First-principles data

[DFT-r2SCAN] Hf3Pt4Si4 (space group Immm): avg. Bader vol. (Hf) = 13.7 Å^3, avg. Bader vol. (Pt) = 20.6 Å^3, avg. Bader vol. (Si) = 13.1 Å^3
[r²SCAN+U] Cs2KPuCl6 (space group P21/c): avg. Bader vol. (Cs) = 41.1 Å^3, avg. Bader vol. (K) = 20.9 Å^3, avg. Bader vol. (Pu) = 20.3 Å^3, avg. Bader vol. (Cl) = 38.1 Å^3
[DFT-r2SCAN] IrPdSi2 (space group Pmc21): avg. Bader vol. (Ir) = 19.7 Å^3, avg. Bader vol. (Pd) = 16.8 Å^3, avg. Bader vol. (Si) = 10.7 Å^3
[DFT-r2SCAN] Hf2VZn (space group P4/mmm): avg. Bader vol. (Hf) = 17.7 Å^3, avg. Bader vol. (V) = 18.2 Å^3, avg. Bader vol. (Zn) = 19.5 Å^3
[r²SCAN+rVV10] CdHgSe4Sn (space group I-4): avg. Bader vol. (Hg) = 26.5 Å^3, avg. Bader vol. (Cd) = 21.8 Å^3, avg. Bader vol. (Sn) = 21.3 Å^3, avg. Bader vol. (Se) = 31.9 Å^3
[DFT-r2SCAN] Zr2NiP2 (space group P63/mmc): avg. Bader vol. (Zr) = 13.4 Å^3, avg. Bader vol. (Ni) = 12.6 Å^3, avg. Bader vol. (P) = 20.4 Å^3
[DFT-r2SCAN] ordered YIn0.5Al0.5 (space group Amm2): avg. Bader vol. (Y) = 19.0 Å^3, avg. Bader vol. (In) = 38.5 Å^3, avg. Bader vol. (Al) = 31.2 Å^3
[DFT-r2SCAN] AlS3Y4 (space group Cmmm): avg. Bader vol. (Y) = 16.2 Å^3, avg. Bader vol. (Al) = 32.8 Å^3, avg. Bader vol. (S) = 28.0 Å^3
[DFT-r2SCAN] AsK2Li4Sb (space group Pmm2): avg. Bader vol. (K) = 25.5 Å^3, avg. Bader vol. (Li) = 4.3 Å^3, avg. Bader vol. (Sb) = 71.8 Å^3, avg. Bader vol. (As) = 63.5 Å^3
[r²SCAN+U] Cl8KNpZn2 (space group R-3): avg. Bader vol. (K) = 25.7 Å^3, avg. Bader vol. (Zn) = 12.7 Å^3, avg. Bader vol. (Np) = 21.3 Å^3, avg. Bader vol. (Cl) = 32.9 Å^3
[DFT-r2SCAN] InRh2Y2 (space group C2/c): avg. Bader vol. (Y) = 16.1 Å^3, avg. Bader vol. (Rh) = 25.3 Å^3, avg. Bader vol. (In) = 24.0 Å^3
[DFT-r2SCAN] GeLi2O6Te (space group R3): avg. Bader vol. (Li) = 3.2 Å^3, avg. Bader vol. (Ge) = 6.1 Å^3, avg. Bader vol. (Te) = 8.5 Å^3, avg. Bader vol. (O) = 13.8 Å^3
[r²SCAN+rVV10] C11H14N3O5P (space group P-1): avg. Bader vol. (C) = 9.5 Å^3, avg. Bader vol. (H) = 5.7 Å^3, avg. Bader vol. (P) = 3.7 Å^3, avg. Bader vol. (O) = 16.0 Å^3, avg. Bader vol. (N) = 14.9 Å^3
[DFT-r2SCAN] RbAgCrO4 (space group P31c): avg. Bader vol. (Rb) = 26.7 Å^3, avg. Bader vol. (Ag) = 22.1 Å^3, avg. Bader vol. (Cr) = 7.3 Å^3, avg. Bader vol. (O) = 16.9 Å^3
[DFT-r2SCAN] O2Sr (space group Immm): avg. Bader vol. (Sr) = 16.8 Å^3, avg. Bader vol. (O) = 14.4 Å^3
[r²SCAN+rVV10] Cs3NaTe6Th2 (space group C2/m): avg. Bader vol. (Cs) = 40.9 Å^3, avg. Bader vol. (Na) = 10.9 Å^3, avg. Bader vol. (Th) = 24.7 Å^3, avg. Bader vol. (Te) = 52.9 Å^3
[DFT-r2SCAN] CaLa2Ni6 (space group P6/mmm): avg. Bader vol. (Ca) = 13.7 Å^3, avg. Bader vol. (La) = 21.6 Å^3, avg. Bader vol. (Ni) = 18.5 Å^3
[DFT-r2SCAN] AlIn5Zr6 (space group Immm): avg. Bader vol. (Zr) = 18.2 Å^3, avg. Bader vol. (In) = 25.5 Å^3, avg. Bader vol. (Al) = 21.2 Å^3
[r²SCAN+rVV10] LaSeSn (space group P4/nmm): avg. Bader vol. (La) = 22.3 Å^3, avg. Bader vol. (Sn) = 30.8 Å^3, avg. Bader vol. (Se) = 31.5 Å^3
[DFT-r2SCAN] Y4FeSn (space group P-1): avg. Bader vol. (Y) = 21.7 Å^3, avg. Bader vol. (Fe) = 30.5 Å^3, avg. Bader vol. (Sn) = 47.6 Å^3
[DFT-r2SCAN] Al3BaIr (space group Imma): avg. Bader vol. (Ba) = 26.9 Å^3, avg. Bader vol. (Ir) = 46.6 Å^3, avg. Bader vol. (Al) = 12.5 Å^3
[DFT-r2SCAN] HfMo5Ta4 (space group P4/mmm): avg. Bader vol. (Hf) = 14.6 Å^3, avg. Bader vol. (Ta) = 15.6 Å^3, avg. Bader vol. (Mo) = 18.5 Å^3
[DFT-r2SCAN] IrK3LiO4 (space group C2/c): avg. Bader vol. (K) = 19.3 Å^3, avg. Bader vol. (Li) = 2.8 Å^3, avg. Bader vol. (Ir) = 20.0 Å^3, avg. Bader vol. (O) = 16.5 Å^3
[DFT-r2SCAN] pyrite-type Se2Zn: avg. Bader vol. (Zn) = 12.5 Å^3, avg. Bader vol. (Se) = 25.1 Å^3